Calculated properties

Within rev-vdW-DF2, Ag2LiGaF6 (space group Fm-3m) is found to have an enthalpy of formation of -2.09 eV/atom. Within LDA, CaInAl (space group P-62m) is found to have an enthalpy of formation of -0.36 eV/atom. Fr4ZnAsP (space group R3m) was studied in PET-MAD-S 1.6 (machine-learned potential), where its isotropic shear modulus μ (Hill approximation) equals 3.23 GPa, its Young's modulus (Voigt–Reuss–Hill average) equals 9.08 GPa, its highest Γ-point phonon frequency of the simulation cell equals 395.7 cm^-1, its ΔH_mix relative to Fr4ZnP2 (R-3m) and Fr4ZnAs2 (R-3m) equals 1.204 meV atom⁻¹, its Poisson's ratio νH in the Hill approximation equals 0.406 and its aggregate compressional wave velocity VP equals 1.909 km/s. Nb2CN (space group Cmc21) was studied in OFR2, where its enthalpy of formation equals -0.88 eV/atom. Ti3In2 (space group R-3m) was studied in r2SCAN (remark: doubtful), where its volume per atom equals 18.9 Å³/atom. NbRuPt2 (space group P4/mmm) was studied in r2SCAN, where its phonon-limited in-plane resistivity ρab at room temperature equals 22.77 μΩ·cm, its phonon resistivity ρph parallel to c at room temperature equals 13.64 μΩ·cm, its electron-phonon coupling parameter equals 0.365 and its electron mean free path λ (300 K) equals 7.394 nm. Al3P2As (space group P63mc) (lattice parameters set to Ga3P2As values) was studied in vdW-DF2, where its calculated minimum direct energy gap equals 1.964 eV. ZrVAl2 (space group P4/mmm) was studied in HSE06, where its calculated band gap Eg equals 0.00 eV.